Simulation summary

[DFT-r2SCAN] O19 Sr4 Ta6 (#197): mass per unit volume = 6.85 g cm⁻³, cohesive energy of the solid = 6.98 eV atom⁻¹
[DFT-r2SCAN] Au2 Sc1 Zn1 (#225): mass per unit volume = 12.05 g cm⁻³, decomposition energy ΔEd (compound minus competing phases) = 30 meV atom⁻¹, cohesive energy of the solid = 3.73 eV atom⁻¹, D(EF) = 0.45 per eV per atom
[DFT-r2SCAN] orthorhombic CuGeO₃ (#51): mass per unit volume = 5.03 g cm⁻³, decomposition energy ΔEd (compound minus competing phases) = 36 meV atom⁻¹, cohesive energy of the solid = 4.62 eV atom⁻¹ [measured: density = 5.1 g/cm³ (300 K)]
[DFT-r2SCAN] Hf6Zr10Al4C13S7 (P3m1): mass per unit volume = 7.08 g cm⁻³, decomposition energy ΔEd (compound minus competing phases) = 57 meV atom⁻¹, cohesive energy of the solid = 6.92 eV atom⁻¹, D(EF) = 0.24 per eV per atom
[r2SCAN+rVV10] Be2 Zr1 (#191): mass per unit volume = 4.45 g cm⁻³, cohesive energy of the solid = 4.77 eV atom⁻¹, D(EF) = 0.557 per eV per atom [measured: density = 4.429 g/cm³ (X-ray density)]
[DFT-r2SCAN] Ge2 Na1 Ni2 (#121): mass per unit volume = 5.33 g cm⁻³, decomposition energy ΔEd (compound minus competing phases) = 93 meV atom⁻¹, cohesive energy of the solid = 3.79 eV atom⁻¹, D(EF) = 0.36 per eV per atom
[DFT-r2SCAN] O4 Rb1 Sc15 (#194): mass per unit volume = 3.43 g cm⁻³, decomposition energy ΔEd (compound minus competing phases) = 68 meV atom⁻¹, cohesive energy of the solid = 4.84 eV atom⁻¹, D(EF) = 0.51 per eV per atom
[DFT-r2SCAN] Ag2 Au3 Rb1 (#191): mass per unit volume = 11.26 g cm⁻³, decomposition energy ΔEd (compound minus competing phases) = 41 meV atom⁻¹, cohesive energy of the solid = 2.95 eV atom⁻¹, D(EF) = 0.25 per eV per atom
[DFT-r2SCAN] Ni11 Y3 (#225): mass per unit volume = 7.61 g cm⁻³, decomposition energy ΔEd (compound minus competing phases) = 113 meV atom⁻¹, cohesive energy of the solid = 4.75 eV atom⁻¹, D(EF) = 0.62 per eV per atom
[r2SCAN+rVV10] Ca1 Na6 O16 S4 (#5): mass per unit volume = 2.72 g cm⁻³, decomposition energy ΔEd (compound minus competing phases) = 19 meV atom⁻¹, cohesive energy of the solid = 4.55 eV atom⁻¹
[DFT-r2SCAN] Ag5 Al4 Au1 O18 Si4 (#141): mass per unit volume = 3.65 g cm⁻³, cohesive energy of the solid = 5.22 eV atom⁻¹
[r2SCAN+rVV10] Br2 Cd1 F2 Rb2 (#139): mass per unit volume = 4.62 g cm⁻³, decomposition energy ΔEd (compound minus competing phases) = -9 meV atom⁻¹, cohesive energy of the solid = 3.34 eV atom⁻¹